Computed values

Compound & System & Theory & Remark & Thermochemical threshold at 0 K [eV] \\
\hline
the gas-phase ion-pair formation e⁻ + BOBr → BBr⁺ + O⁻ + e⁻ & - & PBE0-D3(BJ)//ωB97X-D3(BJ) & not checked against measurements & 16.42 \\
the gas-phase dissociative ionization e⁻ + Si(CH2Ph)Cl3 → Si(CH2Ph)Cl2⁺ (rearranged) + Cl + 2 e⁻ & - & PBE0-D3(BJ)//ωB97X-D3(BJ) & not checked against measurements & 11.41 \\
gas-phase dissociative electron attachment e⁻ + AuMe(PF3) → AuMe⁻ + PF3 & - & PBE0-D3(BJ)//ωB97X-D3(BJ) & not checked against measurements & 0.90 \\
the gas-phase dissociative ionization e⁻ + AlCl(OH)2 → Al(OH)2⁺ + Cl + 2 e⁻ & - & PBE0-D3(BJ)//ωB97X-D3(BJ) & not checked against measurements; a structure keeps a stray imaginary mode & 12.35 \\
dissociative ionization of gaseous HfF$_{4}$(C$_{2}$H$_{4}$) to HfF$_{4}$⁺ + C$_{2}$H$_{4}$ + 2e⁻ by electron impact & - & ωB97M-V//ωB97X-D3(BJ) & not checked against measurements & 14.40 \\
gas-phase dissociative electron attachment e⁻ + Ti(OiPr)3 → Ti(OiPr)2⁻ + OiPr & - & PBE0-D3(BJ)//ωB97X-D3(BJ) & not checked against measurements & 4.15 \\
gas-phase dissociative electron attachment e⁻ + InMe(NH2) → InMe⁻ + NH2 & - & ωB97M-V//ωB97X-D3(BJ) & not checked against measurements & 1.54 \\
gas-phase dissociative ionization e⁻ + Si(OMe)3(OAc) → Si(OMe)2(OAc)⁺ + OCH3 + 2 e⁻ & - & PBE0-D3(BJ)//ωB97X-D3(BJ) & not checked against measurements & 10.28 \\
gas-phase electron-impact dissociative ionization Si$_{2}$H$_{3}$ + e⁻ → H⁺ + SiH$_{2}$Si + 2e⁻ & parent molecule: disilenyl radical & PBE0-D3(BJ)//ωB97X-D3(BJ) & not checked against measurements & 16.47 \\
gas-phase electron-impact dissociative ionization InCl(NH$_{3}$) + e⁻ → Cl⁺ + In(NH$_{3}$) + 2e⁻ & - & ωB97M-V//ωB97X-D3(BJ) & not checked against measurements & 17.56 \\
the gas-phase dissociative ionization e⁻ + BMe2(OAc) → BMe(OAc)⁺ + CH3 + 2 e⁻ & - & PBE0-D3(BJ)//ωB97X-D3(BJ) & not checked against measurements & 9.92 \\
the gas-phase dissociative ionization e⁻ + Co(NMe2) → Co⁺ + NMe2 + 2 e⁻ & - & ωB97M-V//ωB97X-D3(BJ) & not checked against measurements; a ground state's spin is unsure; spin-contaminated & 9.67 \\